{"compound": "RbSnCl2I", "space_group": "P-1", "method": "r²SCAN", "remark": "doubtful", "hole conductivity effective mass (directional harmonic mean) [m₀]": 0.469}
{"compound": "IrNi4Zn5", "space_group": "P4/mmm", "system": "(110) surface, 4.1 Å film", "method": "BEEF-vdW", "calculated energy band gap [eV]": 0.0}
{"compound": "Fe3Al2Si", "space_group": "P63/mmc", "method": "GGA-PBEsol", "polycrystalline shear wave velocity [km s⁻¹]": 4.056, "elastic Debye temperature θD [K]": 588.2}
{"compound": "4H-SiC", "space_group": "P63mc", "method": "GLLB-SC", "calculated energy band gap [eV]": 3.6, "experimental value": "band gap = 3.2 eV (4H, indirect)"}
{"compound": "Cd3Hg2S3Se2", "space_group": "C2", "system": "(100) surface, 4.7 Å film", "method": "DFT-LDA", "electron affinity [eV]": 4.0}
{"compound": "HfTi2SiO8", "space_group": "Imm2", "method": "HSE", "calculated maximum bandgap in the neighbourhood of the Fermi energy [eV]": 3.375, "calculated HOMO-LUMO energy gap ΔEHL [eV]": 3.375}
{"compound": "calcite-type FeBO3", "method": "LDA+U", "highest spin moment of any atom [μB]": 4.219, "experimental value": "ordered moment = 4.7 μB (for Fe, 77 K)"}
{"compound": "MoWTi4Al6", "space_group": "Cm", "method": "GGA-PBEsol", "mean atomic volume [A^3/atom]": 15}
{"compound": "Mg2ScPd2", "space_group": "P-3m1", "system": "Cu dopant on a Mg site, 1 of 12 replaced", "method": "HSE", "DOS near EF (about ±0.4 eV) [states/eV per atom]": 0.432}
{"compound": "Zn8S3Se4Te", "space_group": "Pm", "system": "neutral vacant Zn site (site 8 of 8), pure-element reservoirs, 32-atom supercell", "method": "HSE", "remark": "doubtful: it includes the strain energy of another functional's geometry", "E_f [eV]": 3.9}
{"compound": "ScHfRhCo", "space_group": "F-43m", "system": "(110) surface, 8.9 Å film", "method": "optB86b-vdW", "magnetic moment per atom [μB/atom]": 0.0}
{"compound": "NbIr2Rh", "space_group": "P4/mmm", "system": "neutral C at an interstitial site, pure-element reservoirs, 32-atom supercell", "method": "r²SCAN", "E_f [eV]": 1.6}